DFT results

Within r²SCAN, HfRhPdCu (F-43m, cubic) is found to have a mean Bader atomic volume of hafnium of 12.3 Å³, a mean Bader atomic volume of rhodium of 18.3 Å³, a mean Bader atomic volume of palladium of 17.6 Å³ and a mean Bader atomic volume of copper of 12.3 Å³.

NaYMnBr6 (P-31c, trigonal) was studied in r2SCAN+U+rVV10, where its Weiss temperature equals -2.3 K.

La6Sb3AsS2 (C2/m, monoclinic) was studied in r2SCAN+rVV10, where its imaginary part of the interband dielectric function at 3 eV equals 8.5 and its imaginary part of the interband dielectric function at 5 eV equals 7.4.

Within r2SCAN+U, LiCrV(PO4)2F2 (P1, triclinic) is found to have an unsigned quadrupole coupling constant (QCC) of Cr of 18.3 MHz, a highest-frequency Cr NQR line of 9.16 MHz, an EFG Vzz (V) of -3.81 ×10²¹ V/m², an EFG asymmetry (V) of 0.79, an unsigned quadrupole coupling constant (QCC) of V of 4.79 MHz and a highest-frequency V NQR line of 0.958 MHz.

Hf2NbZn (P4/mmm, tetragonal) was studied in r²SCAN, where its absorptive part ε2 of the interband dielectric function averaged from 800 to 2500 nm equals 32.

Within r²SCAN, BaNiAl4 (Cmcm) is found to have an imaginary part of the interband dielectric function at 3 eV of 13 and an imaginary part of the interband dielectric function at 5 eV of 5.9.

Within r²SCAN, Li2CaTiO4 (I-42m, tetragonal) is found to have a valence-band separation Ev1 − Ev2 of 0.25 eV.

CuInTiSe2S (Cmcm, orthorhombic) was studied in r²SCAN, where its CIELAB lightness L* equals 70, its CIE a* equals 4, its color parameter b* equals 5 and its CIELAB chroma C* equals 6.